Within r²SCAN+rVV10, BiAl3O6 [Cmc21] is found to have an average volume per atom of 12 Å3/atom.
Within r²SCAN+U, Ti2TaO6 [C2/m] is found to have a stabilisation energy of the lowest-energy order found (collinear or non-collinear) with respect to the candidate's own magnetic order of 0.0 meV per magnetic atom, a frozen-geometry noncollinear (NCL) energy gain of 0.0 meV per magnetic atom, an energy gain of noncollinear order over the lowest collinear state of 0.0 meV per magnetic atom, an E(lowest coplanar or collinear) − E(noncoplanar) of 0.0 meV per magnetic atom, a stabilisation of the most favourable collinear or non-collinear magnetic structure with respect to FM of 2 meV per magnetic atom and a magnetization allowing for noncollinear spins of 0.00 T.
Within r2SCAN, the (1 3 2) ZnMn4O5 surface [I-4] is found to have an E_surf of 1.1 J/m².
Li2Nb3O3 [Cm] was studied in r2SCAN, where its average volume per atom equals 12 Å3/atom.
Na3FeSc2Ir2O9 [P-6m2] was studied in HSE06, where its computed E_g equals 1.5 eV.
Within r2SCAN, PdAgGa2 [C2/m] is found to have a mass density of 8.92 g/cm³, an energy above the convex hull of competing phases of 29 meV per atom, an atomization energy per atom of 3.48 eV atom⁻¹ and a total DOS at the Fermi energy of 0.25 per eV per atom.
Ag2InAlO4 [R-3m] was studied in r2SCAN, where its formation enthalpy equals -1.5 eV atom⁻¹.
TiWMn2 [Fm-3m] was studied in r2SCAN, where its magnetic moment per atom equals 0.0 μB per atom.
Within r²SCAN+rVV10, FeAuTe2 [I-42d] (remark: the magnetic order is undecided) is found to have a largest atom-resolved magnetic moment of 3.35 μ_B and a spontaneous magnetization of 0.00 T.
Within r²SCAN+rVV10, Bi4O2(SO4)S3 [P-1] is found to have a formation enthalpy of -1.1 eV atom⁻¹.
Within r2SCAN, Ta5B4 [P6/mmm] (spin-paired calculation) is found to have a mass density of 14.60 g/cm³, an atomization energy per atom of 7.93 eV atom⁻¹ and a total DOS at the Fermi energy of 0.219 per eV per atom.
Within r²SCAN+rVV10, Sr3MgAs6O18I2 [R3] is found to have a shear modulus of elasticity of 34 GPa and a Young's modulus of 85 GPa.
Within r2SCAN, cubic spinel zinc orthogermanate (spin-paired calculation) is found to have a mass density of 6.15 g/cm³ and an atomization energy per atom of 4.31 eV atom⁻¹. Measurements on Zn2GeO4 (R-3) find a density of 4.823 g/cm³.
Sr2LaSi [P4/nmm] was studied in r2SCAN (remark: the magnetic order is undecided), where its largest atom-resolved magnetic moment equals 0.09 μ_B, its spontaneous magnetization equals 0.04 T and its abs((N_↑ − N_↓)/(N_↑ + N_↓)) at E_F equals 1 %.
Within r2SCAN, NbSn [Immm] (spin-paired calculation) is found to have an average volume per atom of 20 Å3/atom.
the (0 4 1) ThCo3 surface [Cmcm] was studied in r2SCAN, where its E_surf equals 1.5 J/m².
Mn3Be [Fm-3m] was studied in r2SCAN, where its bulk modulus B_0 equals 91 GPa.
Within r²SCAN+U, vanadium trioxide [Ibca] (remark: the magnetic order is undecided) is found to have a largest atom-resolved magnetic moment of 1.54 μ_B, a spontaneous magnetization of 0.00 T and an energy gain of the FM state over the most stable alternative spin configuration of -1 meV per magnetic atom. In experiments on V2O3 (phase not stated), the ordered moment is 1.2 μB (for V, antiferromagnetic phase).
Co3Ni4 [I4/mmm] (u: 5.0, double counting: fixed, bands: r2scan, kelvin: 600) was studied in r²SCAN+DMFT at 600 K with U = 5 eV and a fixed double counting, where its magnetic-ion character at the poorer band edge in DMFT, set to 0 if gapless or if a wide band determines the gap equals 0.00 %.
Within r²SCAN+rVV10, MnNi2Bi [P-3m1] is found to have a mass density of 10.14 g/cm³, an energy above the convex hull of competing phases of 40 meV per atom, an atomization energy per atom of 4.09 eV atom⁻¹ and a total DOS at the Fermi energy of 0.55 per eV per atom.
the (1 1 0) Pt5Ge surface [C2/m] was studied in r2SCAN, where its work function φ equals 5.4 eV.
MoGeBi [P-4m2] was studied in r²SCAN+rVV10, where its computed E_g equals 0.0 eV.
Within HSE06, Hf7Co6Cu2Sb8 [Imm2] is found to have a computed band gap in the presence of spin-orbit coupling of 1.05 eV.
Ag4CoS3 [Pc] was studied in r²SCAN+rVV10, where its formation enthalpy equals -0.2 eV atom⁻¹.